Within r²SCAN+rVV10, MoO2Cl2 adsorbed on aminated monoclinic HfO2(001), with 3.8 bridging NH2 and 3.8 bridging OH per nm² (1.06 nm² cell) (remark: not checked against measurements; the slab has a lower form) is found to have an adsorption energy for molecular (undissociated) adsorption, negative if favourable of -1.92 eV.
Within transition-state theory on r²SCAN+rVV10, the reaction [C2H5S]* + Ru(tmm)(CO)3 → [C2H5S]Ru(tmm)(CO)2* + CO (Ru(tmm)(CO)3 = tricarbonyl(trimethylenemethane)ruthenium) at a full inhibitor layer of diethyl disulfide (bound by Et2S2 → 2 C2H5S*; 2.8 per nm²) on clean (100)-oriented TiN surface (1.78 nm² cell, gas at 10 Pa) (remark: not checked against measurements; a higher saddle may lie on the way; from a constrained structure, not a true saddle; with estimated vibrations) is found to have a log10 of the reactive sticking coefficient at 250 °C of -26.0.
Within r²SCAN+rVV10, the reaction Hf(NMe2)4 → Hf(NMe2)3* + NMe2* (Hf(NMe2)4 = tetrakis(dimethylamido)hafnium) at a full inhibitor layer of phenol (bound by phenol → C6H5O* + ½ H2; 2.7 per nm²) on bare (110) face of tungsten (1.48 nm² cell) is found to have a reacting Hf-N distance at the transition state of 2.86 Å and a reacting N-W distance at the transition state of 2.33 Å.
Within transition-state theory on rev-vdW-DF2//r²SCAN+rVV10, bis(ethylcyclopentadienyl)ruthenium adsorbed on a full inhibitor layer of (dimethylamino)dimethyl(octyl)silane (bound by SiMe2(nOct)(NMe2) → SiC12H28N* + ½ H2; 1.9 per nm²), less one molecule per cell, on bare (0001) face of ruthenium (1.57 nm² cell) (remark: not checked against measurements; the reference layer relaxed to a lower form; with estimated vibrations) is found to have an Arrhenius E_a for molecular desorption at 250 °C of 1.05 eV, a log10 k_des (k_des in s⁻¹) for desorption of the intact molecule at 150 °C of 5.7, a log10 k_des (k_des in s⁻¹) for desorption of the intact molecule at 250 °C of 8.1 and a log10 k_des (k_des in s⁻¹) for desorption of the intact molecule at 350 °C of 9.7.
The reaction C6H6O3P* + H* → PhPO3H2 at a full inhibitor layer of phenylphosphonic acid (bound by PhPO3H2 + OH* → PC6H6O3* + H2O; 3.4 per nm²) on amorphous SiO₂ with 4.1 OH/nm² (1.45 nm² cell) was studied in transition-state theory on rev-vdW-DF2//r²SCAN+rVV10 (remark: r2SCAN+rVV10 missed its lab check on layers' densities and losses; one patch of a glass that a learned potential made; the saddle may be that of another motion; the slab has a lower form), where its Arrhenius activation energy of the forward reaction at 250 °C equals 2.27 eV, its log10[k₊ (s⁻¹)] for the forward reaction at 250 °C equals -7.0 and its log10 of the backward rate constant (s⁻¹) at 250 °C equals 11.1.
Within transition-state theory on r²SCAN+rVV10, the reaction [C2H3O2]* + Ru(PhEt)(Et-chd) → [C2H3O2]Ru(PhEt)* + Et-chd (Ru(PhEt)(Et-chd) = (1-ethyl-1,4-cyclohexadiene)(ethylbenzene)ruthenium) at a full inhibitor layer of acetic acid (bound by AcOH → C2H3O2* + ½ H2; 6.7 per nm²) on bare Cu(111) (1.48 nm² cell, gas at 10 Pa) (remark: not checked against measurements; from a constrained structure, not a true saddle; the true top may be higher; with estimated vibrations) is found to have an Arrhenius activation energy of the reaction from the adsorbed state at 250 °C of 1.98 eV, a log10 of the pre-exponential factor for the reaction from the adsorbed state in s⁻¹ at 250 °C of 15.9, a base-10 logarithm of the unimolecular rate constant from the adsorbed state in s⁻¹ at 250 °C of -3.2 and a log10 of the reactive sticking coefficient at 250 °C of -17.5.